Calculated properties

LaPt3B in Pm-3m, cubic
functional: MGGAC
electronic density of states near the Fermi level (within about 0.2 eV): 0.686 states/eV per atom

CrNb2CN2 in Immm, orthorhombic, +1.5% equibiaxial strain in (010)
functional: HSE06
electronic density of states near the Fermi level (within about 0.4 eV): 0.300 states/eV per atom
largest local spin magnetic moment μ_spin: 2.589 Bohr magnetons
average in-plane stress (σxx + σyy)/2 (tensile > 0): 9.164 GPa

Na2HgSiSSe3 in Cm, monoclinic
functional: r2SCAN
mass per unit volume: 4.492 g/cm^3
average nearest-neighbor distance: 2.418 Å
lattice parameter a: 7.758 Å
b-axis lattice constant: 8.094 Å
unit cell dimension c: 6.821 Å
β angle of the conventional unit cell: 110.2 degrees

ScAl3N4 in Pm
functional: PBEsol
mean atomic volume: 11.3 Å^3/atom

Mn3Pb in Cmcm, orthorhombic
functional: PBEsol
K0: 127 GPa

ScAgTe2 in P-3m1, trigonal
functional: HSE06
calculated VBM–CBM gap: 0.91 eV

Cu2HgO3 in R-3m, rhombohedral
functional: PBEsol
C33: 306.0 GPa
C44: 7.76 GPa
VRH Poisson's ratio: 0.451
polycrystalline P-wave velocity: 4.350 km s⁻¹
polycrystalline transverse sound velocity: 1.296 km s⁻¹
Debye temperature from elastic constants: 195.7 K

CrMoNi8 in P4/m, tetragonal
functional: BEEF-vdW
formation energy: -0.03 eV/atom

RuIr3 in Pm-3m, cubic
functional: r2SCAN
electronic density of states near the Fermi level (within about 0.2 eV): 0.895 states/eV per atom
average Fermi velocity: 6.657 10⁵ m/s
intraband plasma frequency ωp (isotropic average): 10.13 eV
directionally averaged resistivity–mean free path product: 3.998 10⁻¹⁶ Ω m²
E − E(I4/mmm): -0.13 meV atom⁻¹

Ti3In in I4/mmm, -1% uniaxial strain along [001]
functional: HSE06
remark: without LO-TO splitting
highest Γ-point phonon frequency: 281 cm^-1

CsIrS2 in R3m, rhombohedral
functional: r2SCAN
mean atomic volume: 22.6 Å^3/atom

CsRbCdMg2O4 in Cm, monoclinic
functional: PBEsol
remark: doubtful
harmonic average of the effective mass of holes over crystal directions: 2.298 m0